{"compound": "rhombohedral TlTbTe₂", "space_group": "R3̄m, #166", "expt.": "density 7.31 g/cm³ (α-NaFeO2 type, X-ray density)", "method": "r2SCAN+rVV10", "ρ_calc [g/cc]": 7.48, "energy relative to competing phases [meV per atom]": -54}
{"compound": "Sn3Ge", "space_group": "Pmc21", "method": "r²SCAN", "ρ_calc [g/cc]": 5.56, "energy relative to competing phases [meV per atom]": 45, "total density of states (TDOS) at EF [per eV per atom]": 0.03}
{"compound": "monoclinic LaCrO₄", "space_group": "P2₁/c, #14", "method": "r2SCAN+U", "ρ_calc [g/cc]": 5.14, "energy relative to competing phases [meV per atom]": -1}
{"compound": "MgScS2", "space_group": "R-3m", "method": "r²SCAN", "ρ_calc [g/cc]": 3.13, "energy relative to competing phases [meV per atom]": 91, "E_coh [eV atom⁻¹]": 4.72, "total density of states (TDOS) at EF [per eV per atom]": 0.42}
{"compound": "hexagonal CuCo₂AuO₄", "space_group": "P6̄m2, #187", "method": "r2SCAN+U", "ρ_calc [g/cc]": 8.80, "energy relative to competing phases [meV per atom]": 33}
{"compound": "tetragonal Al₅SiAs₄", "space_group": "I4̄, #82", "method": "r²SCAN", "ρ_calc [g/cc]": 3.33, "energy relative to competing phases [meV per atom]": 126, "E_coh [eV atom⁻¹]": 3.79, "total density of states (TDOS) at EF [per eV per atom]": 0.42}
{"compound": "tetragonal Cu₃BeS₄", "space_group": "I4̄2m, #121", "method": "r²SCAN", "ρ_calc [g/cc]": 4.13, "energy relative to competing phases [meV per atom]": 46, "E_coh [eV atom⁻¹]": 3.88, "total density of states (TDOS) at EF [per eV per atom]": 0.53}
{"compound": "rhombohedral BiAsTeSeS", "space_group": "R3m, #160", "method": "rev-vdW-DF2", "ρ_calc [g/cc]": 6.53, "energy relative to competing phases [meV per atom]": 71}
{"compound": "InC3Br", "space_group": "R-3m", "method": "rev-vdW-DF2", "ρ_calc [g/cc]": 3.56, "energy relative to competing phases [meV per atom]": 80}
{"compound": "orthorhombic Pd₈Zn₉", "space_group": "Immm, #71", "method": "r²SCAN", "ρ_calc [g/cc]": 10.11, "energy relative to competing phases [meV per atom]": 5, "E_coh [eV atom⁻¹]": 3.27, "total density of states (TDOS) at EF [per eV per atom]": 0.22}
{"compound": "hexagonal ReOs₃B₄", "space_group": "P6̄m2, #187", "method": "r²SCAN", "ρ_calc [g/cc]": 16.01, "energy relative to competing phases [meV per atom]": 33, "E_coh [eV atom⁻¹]": 7.29, "total density of states (TDOS) at EF [per eV per atom]": 0.33}
{"compound": "tetragonal TiGa₃", "space_group": "I4/mmm, #139", "method": "r²SCAN", "ρ_calc [g/cc]": 6.95, "energy relative to competing phases [meV per atom]": 5, "E_coh [eV atom⁻¹]": 3.69, "total density of states (TDOS) at EF [per eV per atom]": 0.27}